First-principles data

V$_2$Tl$_5$Cl$_{12}$ (P$\bar{1}$, triclinic); r2SCAN+U+rVV10; net moment 0.00 μB/atom
BaFeP$_2$O$_8$ (C2/m, monoclinic); r2SCAN+U; net moment 0.33 μB/atom
RuMnScSi$_2$ (I$\bar{4}$m2, tetragonal); r²SCAN; net moment 0.57 μB/atom
Rh$_2$La$_5$Sb (I4/mcm, tetragonal); r²SCAN; net moment 0.07 μB/atom
CoCuK$_2$F$_6$ (P4/mmm, tetragonal); r2SCAN+U; net moment 0.20 μB/atom
cubic Mn1 Rh2 Y1 (Fm-3m); r²SCAN; net moment 1.17 μB/atom
In$_2$NiSc$_5$ (Pbam, orthorhombic); r²SCAN; net moment 0.00 μB/atom
PaSc$_2$K$_3$S$_6$ (C2/m, monoclinic); r²SCAN; net moment 0.00 μB/atom
AlMnNb (Imma, orthorhombic); r²SCAN; net moment 0.00 μB/atom
Bi$_2$AlHf$_4$ (I4/mcm, tetragonal); r²SCAN; net moment 0.28 μB/atom
Ti3MoIr (Cmcm); r²SCAN; net moment 0.00 μB/atom
Al$_5$Fe$_3$ (P4/mmm, tetragonal); r²SCAN; net moment 0.00 μB/atom
PtV$_3$B$_4$ (Pmmm, orthorhombic); r²SCAN; net moment 0.17 μB/atom
RuCo$_3$Zr$_4$ (Pmmm, orthorhombic); r²SCAN; net moment 0.39 μB/atom
Rb2YPuO6 (Fm-3m); r2SCAN+U; net moment 0.00 μB/atom
CeAu2Cd (Fm-3m); r²SCAN; net moment 0.29 μB/atom